Computed values

rev-vdW-DF2 run on SiCl4* on Si-terminated Mo3Si(110) precovered by N(CH3)2* at 3.7 nm⁻², 1.35 nm² of surface per periodic cell (remark: this method missed its lab check on clean surfaces; the search may have missed a lower arrangement of the layer) finished: adsorption energy E_ads (negative = bound) = -0.31 eV, change in adsorption energy relative to the clean surface (positive = weaker binding) = 0.13 eV
LAK on r2SCAN geometries run on amorphous gallium-zinc oxide (1:2 Ga:Zn), Zn atom (bonded to 4 O; to 3 O without the defect; 3.69 Å from the defect) at an O vacancy (charge +2; the missing O was bonded to 3 Zn; nearest metals Zn at 2.1 Å, Zn at 2.7 Å, Zn at 2.7 Å, Ga at 3.2 Å and Zn at 3.3 Å) (remark: such values missed their lab check; a learned potential made the glass; includes a lasting rearrangement of the glass) finished: zinc-67 quadrupolar coupling C_Q = 27.6 MHz
TASK run on nitrogen substituting for oxygen together with added hydrogen near the amorphous Al2O3/amorphous InGaZnO4 interface, distance from interface 1 into the amorphous InGaZnO4: 2.5 Å (remark: one site in one model; shallow levels aren't counted; the passivant doesn't stay bonded at the defect; includes a wider rearrangement of the stack; a more oxidized form may be more stable) finished: equilibrium charge state for E_F = E_VBM of a-InGaZnO4 = 6 e
r2SCAN+rVV10//rev-vdW-DF2 run on the reaction HCOOH* → COOH* + H* on Ir(111) precovered with 1.9 (Cp) per nm², 1.61 nm² cell (remark: the same calculation in rev-vdW-DF2 missed its lab check on clean surfaces' barriers; the layer has a lower arrangement that the search missed; the clean surface's cell may differ in width) finished: transition-state energy relative to that on the clean surface, both referenced to the gas phase = -0.01 eV
r2SCAN on HSE06 geometries run on theta-aluminium oxide in C2/m, #12, complex formed by substitutional gallium on the aluminum site and substitutional hafnium on the aluminum site, charge 0, spin 1/2, on the Al site with 4 O at a mean 1.77 Å and the Al site with 6 O at a mean 1.93 Å, about C1 symmetry, nucleus: O with 2 Al at 1.76 to 1.80 Å and 1 Ga at 1.87 Å, 3.24 Å from the atom with the most spin (remark: this charge is never the stable one; in a test radical the isotropic part was over 25% off the all-electron value) finished: ¹⁷O A_iso = -151 MHz, anisotropic part b of the ¹⁷O hyperfine interaction (A∥ = a_iso + 2b) = -16.5 MHz
HSE06 on r2SCAN geometries run on amorphous In-Ga-Zn oxide (In:Ga:Zn = 4:1:1), In atom (bonded to 6 O; 2.59 Å from the defect) at interstitial H (charge -1; as a hydroxyl; nearest metals In at 2.6 Å, In at 2.6 Å, In at 2.7 Å, Ga at 3.1 Å and In at 3.1 Å) (remark: such values missed their lab check, which had only other elements; a learned potential made the glass; metals trap two of the electrons, and in HSE06 such forms are almost never as stable as charge +1; includes a lasting rearrangement of the glass) finished: ¹¹⁵In quadrupolar coupling constant C_Q = -217 MHz
r2SCAN on r2SCAN+rVV10 geometries run on Si(100)(2×1) with 0.5 ML OH and 0.5 ML H paired on each dimer, with OH confined to one side of the row, surface O atom (bonded to H and Si, and to Ti of the adsorbate; donating an H bond to O; level with the adsorbate-free surface's top heavy atom) beside intact adsorbed TiBr4, areal coverage of 0.85 per square nanometer (remark: the surface is metastable, as it has a lower form) finished: ground-state Bader charge of O = -1.49 e, final-state Bader charge of O, including the core-hole charge = -0.94 e
RPBE on rescaled rev-vdW-DF2 geometries run on O adsorbed on Ru(10-11), 1.5 O atoms per nm², energetically preferred site (remark: the same calculation in rev-vdW-DF2 missed its lab check on pure metals) finished: oxygen chemisorption energy (gas reference: H2O minus H2, exothermic negative) = -0.29 eV
PBEsol ΔSCF on r2SCAN+rVV10 geometries run on bare zinc-blende ZnS(110), Cl atom (in Cl3Si; bonded to Si; one of 2 alike) of reacted SiCl4 (split into Cl3Si (on S and Zn) and Cl (on Zn)), areal coverage of 0.82 per square nanometer (remark: its lab check passed, but had no case like this; other products may be lower) finished: binding energy E_b of the chlorine 2p3/2 level with respect to the vacuum level of the surface without adsorbates (calibrated to one measured line) = 205.06 eV
DFT (r2SCAN) run on Nb in Im-3m, Ta-O pair (Ta on Nb's site and interstitial O), 108-site supercell, 2.24 Å apart, sharing 4 host neighbours, O beside 5 Nb (remark: not checked against measurements) finished: E_b (positive if bound) = -0.077 eV
r2SCAN+rVV10 run on initially bare Rh(111), after adsorbing 4.0 I per nm², reaction 1/2 I2(g) → I(surface), 0.75 nm² cell (remark: this method missed its lab check; r2SCAN+rVV10's magnetism here may be an artefact) finished: average ΔE of reaction over the coverage range from zero to the present coverage = -2.48 eV, average ΔE of reaction over the coverage range from 1.3 per nm² to the present coverage = -2.46 eV
RPBE on r2SCAN geometries run on Ti3SiC2 in P63/mmc, Bi migration by the vacancy mechanism, on Si's site, paired with a vacancy of Si (remark: the same calculation in r2SCAN missed its lab check) finished: activation energy for diffusion with a frozen-in vacancy concentration = 0.62 eV